Computed values

crystal  symmetry  functional  result
Na2ZnSn2S6  Fdd2  r2SCAN+rVV10  hole eff. mass (a direction) 1.1 m_e; effective hole mass along the crystallographic c axis 4.1 m_e; hole effective mass along b 14 m_e
Gd3NbO7  Cmcm  r²SCAN  hole effective mass along b 1.2 m_e; hole eff. mass (a direction) 1.9 m_e; effective hole mass along the crystallographic c axis 3.9 m_e
La3ZnAlSe7  P63  r2SCAN+rVV10  m_h* (ab plane) 1.7 m_e; effective hole mass along the crystallographic c axis 0.57 m_e
PdTeCl2  P-1  r2SCAN+rVV10  hole effective mass at 23° from [11−1] 0.87 m_e; hole effective mass at 10° from [111] 3.0 m_e; hole effective mass at 19° from [1−10] 5.8 m_e
Rb2CeNpN4  P2/m  r²SCAN  hole effective mass at 15° from [10−1] 1.1 m_e; hole effective mass along b 3.8 m_e; hole effective mass at 7° from [101] 4.3 m_e
beta-NaLiSO4  -  r²SCAN  m_h* (ab plane) 43 m_e; effective hole mass along the crystallographic c axis 24 m_e
Zn2AlCr3S8  R-3m  r²SCAN  m_h* (ab plane) 2.3 m_e; effective hole mass along the crystallographic c axis 2.1 m_e
BaMnSn2F8  P-1  r2SCAN+U+rVV10  hole effective mass at 6° from [110] 7.5 m_e; hole effective mass at 22° from [1−10] 38 m_e